Calculated properties

Compound	Symmetry	System	Method	Remark	Result
tetragonal TiPbO3	P4mm	lead-site scandium (Sc_{Pb}), 1 out of 8	r²SCAN	-	ΔE_sub -3.79 eV
IrBa2O4	I4/mmm	iridium-site tin (Sn_{Ir}), 1 out of 5	HSE	-	N(E) within ~0.4 eV of E_F 0.173 states/eV per atom
NiS6F2	C2/m	sheet, 1 layer	DFT-LDA	not the ground state; doubtful: it includes the strain energy of another functional's geometry	ΔE_f -0.46 eV atom⁻¹
Sc3CAs(100)	Cmcm	t_film = 7.1 Å	r²SCAN	-	work function φ 3.16 eV